We ran Stillinger-Weber (force field) on HgZn₅Te₆ (Cm, monoclinic) (-3% biaxial strain in the (100) plane) and found that its energy relative to the unstrained cell is 14.91 meV/atom and its mean in-plane stress, positive in tension is -2.928 GPa.
We ran PET-MAD-S 1.6+D3(BJ) (machine-learned potential) on Zn₂NCl (P3m1, trigonal) (+2% biaxial strain in the (0001) plane, other dimensions held) and found that its energy relative to the unstrained cell is 8.662 meV/atom and its mean in-plane stress, positive in tension is 4.094 GPa.
We ran PBEsol on Sc3InN4 (P4/mmm) (+2% uniaxial strain along [100], other dimensions held) and found that its energy relative to the unstrained cell is 5.444 meV/atom and its uniaxial stress, positive in tension is 7.694 GPa.
When MoWN2 (P-6m2) (+1% biaxial strain in the (0001) plane) is calculated with PET-OMat-S (machine-learned potential), the energy relative to the unstrained cell is 3.368 meV/atom and the mean in-plane stress, positive in tension is 5.138 GPa.
When ScInN₂ (P4/mmm, tetragonal) (-1% uniaxial strain along [001]) is calculated with LDA, the energy relative to the unstrained cell is 1.078 meV/atom and the uniaxial stress, positive in tension is -2.784 GPa.
When PbSiP₂ (P3m1, trigonal) (+1.6% biaxial strain in the (0001) plane, other dimensions held) is calculated with PBE+D3, the energy relative to the unstrained cell is 5.131 meV/atom and the mean in-plane stress, positive in tension is 1.891 GPa.
We ran EAM (force field) on NiAl₂ (C2/m, monoclinic) (-2.25% biaxial strain in the (001) plane, other dimensions held) and found that its energy relative to the unstrained cell is 15.66 meV/atom and its mean in-plane stress, positive in tension is -9.116 GPa.
When Fe₂Ni (I4/mmm, tetragonal) (-1.6% biaxial strain in the (001) plane) is calculated with MACE-MPA-0 (machine-learned potential), the energy relative to the unstrained cell is 4.197 meV/atom and the mean in-plane stress, positive in tension is -3.768 GPa.
We ran LDA+U on stannite Cu₂ZnSnS₄ (+2.4% biaxial strain in the (100) plane) and found that its energy relative to the unstrained cell is 5.538 meV/atom and its mean in-plane stress, positive in tension is 1.986 GPa.
We ran rigid-ion Morse (force field) on MgZnO₂ (R3̄m, rhombohedral) (+3% uniaxial strain along [11-20]) and found that its energy relative to the unstrained cell is 6.570 meV/atom and its uniaxial stress, positive in tension is 7.378 GPa.
When Mg2Zn2S3Se (Amm2) (+1% biaxial strain in the (100) plane) is calculated with PET-OMat-S+D3(BJ) (machine-learned potential), the energy relative to the unstrained cell is 1.575 meV/atom and the mean in-plane stress, positive in tension is 1.151 GPa.
When Hf₂SnSiO₈ (I4̄m2, tetragonal) (+2.4% uniaxial strain along [110]) is calculated with PBE, the energy relative to the unstrained cell is 2.805 meV/atom and the uniaxial stress, positive in tension is 3.120 GPa.
When Nb₂Mo₄IrPt (Pm, monoclinic) (-1.6% uniaxial strain along [010]) is calculated with PET-OMAD-S (machine-learned potential), the energy relative to the unstrained cell is 4.635 meV/atom and the uniaxial stress, positive in tension is -5.952 GPa.
We ran PET-OMat-S (machine-learned potential) on CeCu₂Ge₂ (I4/mmm, tetragonal) (+2.25% biaxial strain in the (001) plane) and found that its energy relative to the unstrained cell is 6.167 meV/atom and its mean in-plane stress, positive in tension is 2.381 GPa.
When Ca₂Au₂Pb (P4/mbm, tetragonal) (+2% uniaxial strain along [110], other dimensions held) is calculated with MACE-MPA-0 (machine-learned potential), the energy relative to the unstrained cell is 2.198 meV/atom and the uniaxial stress, positive in tension is 1.334 GPa.
When Pb2SSe (R-3m) (-0.5% uniaxial strain along [1-100]) is calculated with PET-MAD-S 1.6 (machine-learned potential), the energy relative to the unstrained cell is 0.102 meV/atom and the uniaxial stress, positive in tension is -0.237 GPa.
We ran PET-OMat-S+D3(BJ) (machine-learned potential) on In₂SeS (P6̄m2, hexagonal) (-0.75% biaxial strain in the (0001) plane) and found that its energy relative to the unstrained cell is 0.902 meV/atom and its mean in-plane stress, positive in tension is -0.706 GPa.
We ran PBEsol on Si₃GeC₂ (Cc, monoclinic) (+1.2% biaxial strain in the (001) plane) and found that its energy relative to the unstrained cell is 4.269 meV/atom and its mean in-plane stress, positive in tension is 4.588 GPa.
We ran PBE on GaAlP₂ (Cm, monoclinic) (+1.6% biaxial strain in the (001) plane) and found that its energy relative to the unstrained cell is 5.070 meV/atom and its mean in-plane stress, positive in tension is 2.334 GPa.
When Sn4SSe2Te (Pmmm) (+4.5% shear strain between [001] and [010]) is calculated with SevenNet-0 (machine-learned potential), the energy relative to the unstrained cell is 0.317 meV/atom and the shear stress is 0.215 GPa.
We ran PET-OMat-S (machine-learned potential) on Ag2CuSn (Pmm2) (-1% uniaxial strain along [001]) and found that its energy relative to the unstrained cell is 0.128 meV/atom and its uniaxial stress, positive in tension is -0.287 GPa.
We ran PET-MAD-S 1.6+D3(BJ) (machine-learned potential) on a two-dimensional structure of HfSTe (+1.5% biaxial strain in its plane) and found that its energy relative to the unstrained cell is 4.365 meV/atom and its mean in-plane stress, positive in tension is 1.169 N/m.
We ran PET-OMat-S (machine-learned potential) on Al₃AsSb₂ (Imm2, orthorhombic) (+2.4% biaxial strain in the (001) plane, other dimensions held) and found that its energy relative to the unstrained cell is 11.68 meV/atom and its mean in-plane stress, positive in tension is 2.648 GPa.
We ran MACE-MPA-0 (machine-learned potential) on W₃MoSi₈ (P2/m, monoclinic) (-3.6% biaxial strain in the (010) plane) and found that its energy relative to the unstrained cell is 83.30 meV/atom and its mean in-plane stress, positive in tension is -29.06 GPa.